Calculated properties

[HSE06] ZnNi2Co3Si9 [No. 5], middle pair: density of states within about 0.4 eV of the Fermi level = 0.257 states/eV per atom
[PBEsol] Pt2SbSe3 [No. 147], point defect In_Sb, 1 in 6: density of states within about 0.4 eV of the Fermi level = 0.383 states/eV per atom
[PBEsol] SnTe3(110) surface [No. 123], 18.9 Å film: density of states within about 0.2 eV of the Fermi level = 0.440 states/eV per atom
[r2SCAN+SOC] YMgGe [No. 139], point defect Sb_Ge, 1 in 10: density of states within about 0.4 eV of the Fermi level = 0.301 states/eV per atom
[SevenNet-0 (machine-learned potential)] TlPbCsBr6 [No. 149] (remark: without LO-TO splitting): top optical phonon = 127 cm⁻¹
[r2SCAN] Ti4CoNiAl5 [Pm]: mean distance from Co to its 9 nearest neighbours = 2.482 Å, mean distance from Ni to its 9 nearest neighbours = 2.506 Å
[r2SCAN] RuBiAs [P21/c], (010) surface, 9.7 Å film: work function = 4.46 eV
[PET-MAD-S 1.6 (machine-learned potential)] Ti4Ta3NbC8 [P-1], Si substituting for C (site 4 of 4), 1 in 16: substitution energy = 3.08 eV